{"formula": "monoclinic NiPtBi2O8", "sg": "P2/m", "case": "neutral O-site vacancy (next to 2 Bi and 1 Pt), supercell size: 24 atoms", "xc": "HSE06", "density of states within about 0.4 eV of the Fermi level [states/eV per atom]": 0.089, "spin polarisation near the Fermi level [%]": 9.01, "net spin moment of the cell [μB]": 3.533, "largest spin moment on one atom [μB]": 1.720}
{"formula": "hexagonal Ti4CrAlC2(11-20) surface", "sg": "P-6m2", "case": "4.5 Å thick film", "xc": "PBEsol+DMFT", "largest lasting moment of a d shell in the paramagnet [μB]": 0.477, "largest instantaneous moment of a d shell [μB]": 2.150, "mass enhancement of the quasiparticles": 1.234}
{"formula": "rhombohedral Ti2V3Fe", "sg": "R-3m", "case": "neutral Fe-on-vanadium antisite, supercell size: 24 atoms", "xc": "r2SCAN", "mean outward shift of the defect site's first shell of neighbours [Å]": -0.026, "largest shift of a host atom [Å]": 0.066}
{"formula": "rhombohedral V2AlN(11-20) surface", "sg": "R-3m", "case": "8.6 Å thick film", "xc": "PBEsol", "calculated band gap [eV]": 0.00}
{"formula": "tetragonal BaLaMn2S5", "sg": "P4/mmm", "case": "I dopant on a S site (site 2 of 2), site fraction 1/20", "xc": "SevenNet-l3i5 (machine-learned potential)", "remark": "not the ground state", "substitution energy [eV]": 0.51}
{"formula": "tetragonal Nb2VRh", "sg": "P42/mmc", "case": "W dopant on a vanadium site, site fraction 1/8", "xc": "vdW-DF2", "density of states within about 0.4 eV of the Fermi level [states/eV per atom]": 1.105}
{"formula": "monoclinic CoNiSi2(001) surface", "sg": "P21", "case": "4.4 Å thick film", "xc": "vdW-DF2", "remark": "doubtful: it includes the strain energy of another functional's geometry", "surface energy [J/m²]": 0.79}
{"formula": "MoSSe", "case": "two-dimensional crystal", "xc": "r²SCAN+D3(BJ)-ATM", "remark": "doubtful", "electron affinity [eV]": 4.57}
{"formula": "Ti4CP2N", "sg": "P-3m1", "case": "Sb substituting for P, 1 in 8", "xc": "r2SCAN", "density of states within about 0.4 eV of the Fermi level [states/eV per atom]": 0.418}
{"formula": "orthorhombic HfZr5N3", "sg": "Cmmm", "case": "neutral Zr-site vacancy (site 3 of 4), 36-atom supercell, elemental reference states", "xc": "PBEsol", "defect formation energy [eV]": 4.20}
{"formula": "orthorhombic Ta2SbO7F", "sg": "Cmmm", "xc": "LDA", "volume [Å³ per atom]": 11.9}
{"formula": "monoclinic Ba2SiO2S2(010) surface", "sg": "P21/m", "case": "15.1 Å thick film", "xc": "r²SCAN+D4", "remark": "doubtful: the cell isn't fully relaxed", "surface energy [J/m²]": 0.60}
{"formula": "2H graphite (carbon)", "case": "substitutional Co (site 1 of 2), 3.57% Co doping", "xc": "rev-vdW-DF2", "lattice constant a [Å]": 2.507, "lattice constant c [Å]": 6.694, "mean distance from the doped site to its 3 nearest neighbours [Å]": 1.676, "change in volume per atom [%]": 4.616}
{"formula": "tetragonal CrCo8", "sg": "I4/mmm", "xc": "r2SCAN", "remark": "doubtful: the cells may be in different spin or electronic states, so their differences needn't come from the stated change", "lattice constant a [Å]": 7.528, "lattice constant c [Å]": 3.547}
{"formula": "Ga-III", "sg": "I4/mmm", "case": "(110) surface, 6.0 Å film", "xc": "HSE06", "remark": "doubtful", "density of states within about 0.2 eV of the Fermi level [states/eV per atom]": 0.433}
{"formula": "triclinic InPS2Se2", "sg": "P1", "case": "Si dopant on an In site, site fraction 1/6", "xc": "r2SCAN", "lattice constant a [Å]": 5.867, "lattice constant b [Å]": 5.940, "lattice constant c [Å]": 6.096, "mean distance from the doped site to its 4 nearest neighbours [Å]": 2.226, "change in volume per atom [%]": -0.373}
{"formula": "BaMgAsF", "sg": "P4/nmm", "case": "(100) surface, 10.9 Å film", "xc": "HSE06", "ionization potential [eV]": 4.09}
{"formula": "monoclinic Ga2S3", "sg": "Cc", "case": "Au substituting for Ga (site 1 of 2), 1 in 24", "xc": "MACE-MPA-0+D3(BJ) (machine-learned potential)", "substitution energy [eV]": 3.18}
{"formula": "monoclinic HfW3C4(010) surface", "sg": "C2/m", "case": "7.8 Å thick film", "xc": "r²SCAN+SOC", "calculated band gap [eV]": 0.00}
{"formula": "SrRh2B2", "sg": "Fddd", "case": "Ba substituting for Sr, 1 in 8", "xc": "HSE06", "density of states within about 0.4 eV of the Fermi level [states/eV per atom]": 0.143}
{"formula": "CaCuO2", "sg": "P4/mmm", "case": "In substituting for Ca, 1 in 8", "xc": "PET-OMAD-S (machine-learned potential)", "substitution energy [eV]": 3.52}
{"formula": "A15 Nb3Bi", "case": "Cd dopant on a Bi site, site fraction 1/8", "xc": "r2SCAN", "density of states within about 0.4 eV of the Fermi level [states/eV per atom]": 0.884}
{"formula": "monoclinic Co2PdNi6(001) surface", "sg": "C2/m", "case": "7.1 Å thick film", "xc": "HSE06", "density of states within about 0.2 eV of the Fermi level [states/eV per atom]": 0.176, "spin polarisation near the Fermi level [%]": 34.83, "largest spin moment on one atom [μB]": 2.244}
{"formula": "tetragonal Nb2Te", "sg": "P4/nmm", "case": "neutral Nb-site vacancy (13-fold site), Te-rich limit, 24-atom supercell", "xc": "SevenNet-l3i5 (machine-learned potential)", "remark": "doubtful: it includes the strain energy of another functional's geometry", "defect formation energy [eV]": 0.75}
{"formula": "trigonal Pt2Al3", "sg": "P-3m1", "case": "vanadium dopant on an Al site (11-fold site), site fraction 1/27", "xc": "PBEsol+SOC", "density of states within about 0.4 eV of the Fermi level [states/eV per atom]": 0.247, "net spin moment of the cell [μB]": 1.518, "largest spin moment on one atom [μB]": 1.399, "largest orbital moment on one atom, in size [μB]": 0.034}
{"formula": "monoclinic Sr4Se3", "sg": "C2/m", "xc": "PBEsol", "volume [Å³ per atom]": 33.5}
{"formula": "tetragonal Zr4IrGa(100) surface", "sg": "I422", "case": "9.9 Å thick film", "xc": "HSE06", "work function [eV]": 3.28}
{"formula": "monoclinic Ti5CrN6(010) surface", "sg": "C2/m", "case": "4.4 Å thick film", "xc": "HSE06", "remark": "not the ground state; doubtful: it includes the strain energy of another functional's geometry", "surface energy [J/m²]": 3.12}
{"formula": "monoclinic Co3NiP4", "sg": "Pm", "case": "neutral P-site vacancy (next to 5 Co and 1 Ni), supercell size: 32 atoms", "xc": "r2SCAN", "mean outward shift of the defect site's first shell of neighbours [Å]": 0.131, "largest shift of a host atom [Å]": 0.180}
{"formula": "CrIr2Rh", "sg": "P4/mmm", "case": "neutral Rh vacancy, 32-atom cell, from the pure elements", "xc": "MACE-MPA-0 (machine-learned potential)", "defect formation energy [eV]": 2.66}
{"formula": "triclinic Na2HSI", "sg": "P-1", "case": "Se dopant on a S site, site fraction 1/6", "xc": "HSE06", "calculated widest gap near the Fermi level [eV]": 4.356, "calculated gap between filled and empty levels [eV]": 4.356}
{"formula": "cubic CaLaInGa(110) surface", "sg": "F-43m", "case": "10.7 Å thick film", "xc": "vdW-DF", "calculated band gap [eV]": 0.00}